Computed values

crystal; symmetry; case; method; theoretical direct band gap [eV]
GeHfO3; R3m, #160; (11-20)-oriented surface, 11.5 Å film; HSE06; 3.954